Simulation summary

According to r²SCAN, ordered InP0.8Sb0.2 (I-4m2) has a directionally averaged hole effective mass (harmonic mean) of 0.119 mₑ. At the PBEsol+U level, F6HgPt (R-3) (remark: doubtful) shows a directionally averaged hole effective mass (harmonic mean) of 3.086 mₑ. At the rMS-RPBEl level, Al3PAs2 (Imm2) shows a directionally averaged hole effective mass (harmonic mean) of 0.342 mₑ. At the GGA-PBEsol level, CaGeSeO6 (P312) (remark: doubtful) shows a directionally averaged hole effective mass (harmonic mean) of 5.511 mₑ. According to OFR2, Pb3S8Sn (R-3) (remark: doubtful: the gap is so narrow that the bands may be inverted) has a directionally averaged hole effective mass (harmonic mean) of 0.181 mₑ. According to r²SCAN, SrCa2NSb (P4/mmm) has a directionally averaged hole effective mass (harmonic mean) of 0.220 mₑ. At the r²SCAN level, HgMg2S2Se (R3m) shows a directionally averaged hole effective mass (harmonic mean) of 0.358 mₑ. According to OFR2, Ca2O6PbW (C2/m) has a directionally averaged hole effective mass (harmonic mean) of 0.557 mₑ. According to HISS, ClF3K2Pd (Amm2) (remark: doubtful) has a directionally averaged hole effective mass (harmonic mean) of 2.591 mₑ. At the SCAN level, Al2RuZr (F-43m) shows a directionally averaged hole effective mass (harmonic mean) of 0.412 mₑ. According to TASK, InOPS3 (P1) (remark: doubtful) has a directionally averaged hole effective mass (harmonic mean) of 1.477 mₑ. According to optB86b-vdW+SOC, Y2TeH4 (R-3m) (remark: doubtful) has a directionally averaged hole effective mass (harmonic mean) of 0.133 mₑ. At the r²SCAN level, S3SeSn2Zn2 (Cm) shows a directionally averaged hole effective mass (harmonic mean) of 1.151 mₑ. According to r²SCAN, Au2Rb2S4Th (C2/m) (remark: doubtful) has a directionally averaged hole effective mass (harmonic mean) of 0.506 mₑ. According to r²SCAN, Br3IIn2KNa (Pm) has a directionally averaged hole effective mass (harmonic mean) of 0.972 mₑ, a max. Γ phonon freq. (computed cell) of 144.8 cm^-1 and a mixing energy relative to KNaIn2I4 and KNaIn2Br4 in the P2/m structure of 0.935 meV/atom. At the PBEsol+D3 level, InGa3Al2P6 (Cm) shows a directionally averaged hole effective mass (harmonic mean) of 0.256 mₑ. At the mBJ level, Cu2GaInO4 (P2/m) (remark: doubtful) shows a directionally averaged hole effective mass (harmonic mean) of 1.384 mₑ. According to PBEsol+U, InMnGaF6 (P312) has a directionally averaged hole effective mass (harmonic mean) of 1.513 mₑ and a largest local magnetic moment (spin contribution) of 4.684 μ_B. According to GGA-PBEsol, As3Cd2GePSi (P1) has a directionally averaged hole effective mass (harmonic mean) of 0.091 mₑ, a Voigt–Reuss–Hill shear modulus of 32.32 GPa, an isotropic Young's modulus in the Voigt–Reuss–Hill (VRH) scheme of 83.53 GPa, a max. Γ phonon freq. (computed cell) of 435.7 cm^-1, a mixing energy relative to Cd2GeSiP4 and Cd2GeSiAs4 in the I-4 structure of 2.471 meV/atom and a Poisson's ratio from the Hill-averaged bulk and shear moduli of 0.292. According to LDA, MgPbSSe (C2/m) has a directionally averaged hole effective mass (harmonic mean) of 0.570 mₑ. According to r²SCAN, Ba2NiO6Pd (P3m1) (remark: doubtful) has a directionally averaged hole effective mass (harmonic mean) of 2.210 mₑ, a max. Γ phonon freq. (computed cell) of 621.5 cm^-1 and a mixing energy relative to BaNiO3 and BaPdO3 in the P63mc structure of 7.139 meV/atom. According to r²SCAN, Al2GaN4Sc (Cmmm) has a directionally averaged hole effective mass (harmonic mean) of 0.602 mₑ. According to PBEsol+SOC, PRbSn (P3m1) has a directionally averaged hole effective mass (harmonic mean) of 0.354 mₑ. According to HSE06, BaNaO6ScW (F-43m) (remark: doubtful) has a directionally averaged hole effective mass (harmonic mean) of 1.510 mₑ.